oxygen on the (110) face of molybdenum with a layer of ruthenium just beneath the top atomic layer | PET-MAD (a learned potential) | O adsorption energy at 1/4 ML coverage -5.96 eV | differential adsorption energy of oxygen on going from 1/4 to 1/2 monolayer -5.00 eV | incremental adsorption energy of O from 1/2 to 1 ML coverage -4.37 eV | O–surface stretching frequency at 1/4 ML 485 1/cm
O* on the Ir(111)-supported Pd monolayer | PET-MAD (a learned potential) | O adsorption energy at 1/4 ML coverage -2.02 eV | differential adsorption energy of oxygen on going from 1/4 to 1/2 monolayer -1.21 eV | incremental adsorption energy of O from 1/2 to 1 ML coverage 0.138 eV | O–surface stretching frequency at 1/4 ML 475 1/cm